{"formula": "MgCoPd2B", "sg": "P4/mmm", "xc": "r²SCAN", "volume per atom [Å3/atom]": 13.1}
{"formula": "BaPtZnGa2", "sg": "I-4m2", "xc": "r²SCAN", "volume per atom [Å3/atom]": 21.9}
{"formula": "Lu2InGa2N5", "sg": "I4mm, no. 107", "xc": "PET-OMAD-S (machine-learned potential)", "volume per atom [Å3/atom]": 11.6}
{"formula": "Pb4Hg2Se5Te", "sg": "P-3m1, no. 164", "xc": "PET-OMat-S (machine-learned potential)", "volume per atom [Å3/atom]": 29.0}